DFT (PBEsol) run on Sn2Cu4Sr [I4/mcm, #140] finished: V/N = 18.1 Å³/atom
DFT (PBEsol) run on Co3Cu5 [P4mm] finished: density of electronic states g(E) within roughly 0.2 eV on either side of the Fermi level = 0.748 states/eV per atom, spin polarization ratio near the Fermi energy = -56.88 %, largest single-site spin moment (m_max) = 1.611 μ_B
HISS run on ZnNi6Sc [P-6m2, #187] finished: density of electronic states g(E) within roughly 0.2 eV on either side of the Fermi level = 0.311 states/eV per atom, spin polarization ratio near the Fermi energy = 4.63 %, largest single-site spin moment (m_max) = 0.803 μ_B
DFT-LDA run on TaMoTiC3 [P3m1, #156] finished: density of electronic states g(E) within roughly 0.2 eV on either side of the Fermi level = 0.406 states/eV per atom
DD-RSH-CAM run on HfCa2S4 [Pbam, #55], with the lattice vectors of Sr2HfS4 finished: calculated Eg (direct) = 2.985 eV
DFT (PBEsol) run on Ga4ZnMnO8 [F-43m, #216], under biaxial strain of +1% in the (111) plane (remark: doubtful) finished: hole effective mass (harmonic mean over directions) = 3.612 mₑ
WC run on GaZn3Sr [I4mm, #107] finished: density of electronic states g(E) within roughly 0.2 eV on either side of the Fermi level = 0.453 states/eV per atom
r²SCAN+rVV10 run on Bi2FeZr6 [P-62m, #189] finished: density of electronic states g(E) within roughly 0.2 eV on either side of the Fermi level = 0.921 states/eV per atom